{"formula": "Al3CoRhRu", "sg": "P4mm", "case": "Zn dopant on an Al site (next to 4 Rh and 4 Ru), on 1 of 12 sublattice sites", "xc": "DFT-r2SCAN", "lattice parameter along the a axis [Å]": 2.935, "lattice parameter c [Å]": 8.798, "mean distance between the dopant and its 8 nearest neighbours [Å]": 2.579, "relative change in volume per atom [%]": 0.050}
{"formula": "Co4Si5", "sg": "P2_1/m", "case": "Ru dopant on a Co site (site 1 of 4), on 1 of 16 sublattice sites", "xc": "DFT-r2SCAN", "lattice parameter along the a axis [Å]": 5.571, "cell parameter along the b axis [Å]": 3.379, "lattice parameter c [Å]": 11.69, "mean distance between the dopant and its 6 nearest neighbours [Å]": 2.369, "relative change in volume per atom [%]": 1.448}